Calculated properties

Calculations on MgCdZn2S4 (Cm) ((001) in-plane biaxial strain of +1.6%) with r2SCAN yield a static dielectric constant of 8.